When a (10-17)-oriented surface of ordered AcTe0.5Se0.5 (R-3m) is calculated with r²SCAN+rVV10, the electron work function is 2.96 eV.
When the (10-17) surface of CrTiN2 (R-3m) is calculated with r²SCAN+rVV10, the electron work function is 3.62 eV.
When a (105)-oriented surface of Cu2Au3 (I4/mmm) is calculated with DFT (r2SCAN), the electron work function is 5.01 eV.
We ran DFT (r2SCAN) on a (110)-oriented surface of TmPd2Si (Pnma) and found that its electron work function is 4.19 eV.
When the (010) surface of LaMg5Ga2 (Amm2) is calculated with r²SCAN+rVV10, the electron work function is 3.16 eV.
We ran DFT (PBEsol) on the (023) surface of Hf4AlN2 (Cmcm) and found that its electron work function is 3.59 eV.
When a (10-11)-oriented surface of Ti11IrB24 (R-3m) is calculated with DFT (r2SCAN), the electron work function is 4.63 eV.
We ran r²SCAN+D4 on a (0001)-oriented surface of Gd2SeBr2 (R-3m) and found that its electron work function is 3.79 eV.
When a (11-20)-oriented surface of NiAs-type IrSb is calculated with DFT (PBEsol), the electron work function is 4.92 eV.
When a (310)-oriented surface of CsCl-type LiPd is calculated with DFT (PBEsol), the electron work function is 3.65 eV.
We ran DFT (PBEsol) on the (011) surface of Ti3GaC (Cmcm) and found that its electron work function is 3.82 eV.
When a (0001)-oriented surface of Hf7N (R-3) is calculated with DFT (r2SCAN), the electron work function is 4.43 eV.